Crystal & Space group & System & Functional & Result & measured \\
\hline
ordered Mg₀.₂₅Zn₀.₇₅O & Cm & Sn_{Zn} (site 2 of 3), 1-in-12 replacement & DFT (PBE) & cell length a 12.17 Å; b-axis length 3.310 Å; c-axis length 5.713 Å; average of the 4 shortest interatomic distances from the doping site 2.215 Å; ΔV/V (per-atom volumes) 3.184 % & - \\
C14 Mg₂Y & P6₃/mmc & - & DFT (PBEsol) & cell length a 6.005 Å; c-axis length 9.736 Å; density ρ 3.005 g/cm³; mean nearest-neighbour distance 3.130 Å; smallest interatomic separation 2.923 Å & a = 6.038 Å (MgZn2 type) \\